Simulation summary

At the r2SCAN meta-GGA level, a Ga atom (bonded to 4 O; 3.12 Å from the defect) at interstitial H (charge -1; as H on metal; nearest metals Ga at 1.6 Å, Zn at 1.7 Å, Ga at 3.1 Å, Ga at 3.1 Å and Ga at 3.1 Å) in reduced-density amorphous InGaZnO4 (ρ = 5.53 g cm⁻³) (remark: not checked against measurements; a learned potential made the glass; usually not the lowest form at this charge; without the cell's charged background, about 0.2 eV higher per unit of positive charge; with the core hole its sign may differ) shows an initial-state Ga 1s binding-energy shift (relative to its element's mean in the defect-free film) of -0.53 eV and an initial-state Ga 1s binding-energy shift (relative to the same atom without the defect) of 0.01 eV.